* B82-Zr₂Al: r2SCAN (remark: without LO-TO splitting) highest zone-center phonon frequency 302 cm⁻¹
* HfTiCu (I4mm): PET-OMat-S (machine-learned potential) (remark: without LO-TO splitting) highest zone-center phonon frequency 242 cm⁻¹
* InAlAsSb (Pmm2), -1.2% uniaxial strain along [010]: r2SCAN (remark: without LO-TO splitting) highest zone-center phonon frequency 344 cm⁻¹
* β-barium hexafluorozirconate, -1.5% biaxial strain in the (001) plane: HSE06 (remark: without LO-TO splitting) highest zone-center phonon frequency 560 cm⁻¹